Simulation summary

Compound	Symmetry	Theory	Mean atomic volume [Å^3/atom]
LuGe2	Cmmm	r²SCAN	20
ZrSc3N	R-3m, No. 166	r²SCAN	19